## orthorhombic Lu2Ni2In (Cmmm, No. 65), with the a axis shorter than b
TASK results
remark: not checked against measurements
Fermi surface area summed over both spins: 23.2 Å⁻²
mean Fermi velocity: 6.71 ×10⁵ m/s
density of states at the Fermi level: 0.445 states/(eV atom)